Simulation summary

At the rev-vdW-DF2 level, an ordered monolayer of the carboxylic acid C7HF5O2 (R-COOH → RCOO* + ½ H2, R = pentafluorophenyl) on adsorbate-free Ir(111) surface (2.62 molecules per square nanometre, with 1 in the computational cell) (remark: not checked against measurements) shows a bare-substrate work function of 5.78 eV.